Crystal	Case	Method	Remark	Energy of the segregated solute minus that of the solute on a substitutional site in bulk NiAl [eV]
Mo substituting for Ni at the Σ3 (112)[1-10] symmetric tilt grain boundary in CsCl-type NiAl	substituting for Ni 1.3 Å from the boundary plane, one solute atom per 0.80 nm²	r2SCAN	not checked against measurements	-0.21